formula & case & theory & closest Ni–H distance [angstrom] \\
\hline
one Ni atom on free-standing graphene with a four-atom hole (one C and its three neighbours) whose 6 rim atoms each carry one H & at the transition state for passing through & r2SCAN+rVV10 & 1.86 \\